{"compound": "chalcopyrite CuBSe₂", "method": "r2SCAN+rVV10", "E_f [eV/atom]": -0.2}
{"compound": "Mg₃RhSn", "space_group": "Cmcm, no. 63", "method": "r2SCAN", "E_f [eV/atom]": -0.4}
{"compound": "antiperovskite Sr3SbN", "space_group": "Pm-3m", "method": "r2SCAN+rVV10", "E_f [eV/atom]": -1.2}
{"compound": "In5Bi2Te", "space_group": "I4/mcm", "system": "no spin", "method": "r2SCAN+rVV10", "E_f [eV/atom]": -0.1}
{"compound": "MgMoO4", "space_group": "P-1", "system": "no spin", "method": "r2SCAN", "E_f [eV/atom]": -2.5, "observed": "MgMoO4 (C2/m): formation enthalpy -1401.2 kJ/mol (298 K)"}
{"compound": "chalcopyrite CdSiP₂", "method": "r2SCAN", "E_f [eV/atom]": -0.3, "observed": "formation enthalpy -108.8 kJ/mol"}
{"compound": "CaAgZn", "space_group": "Pnma, no. 62", "method": "r2SCAN", "E_f [eV/atom]": -0.3}
{"compound": "SmCoO3", "space_group": "Pnma", "method": "r2SCAN", "E_f [eV/atom]": -2.6}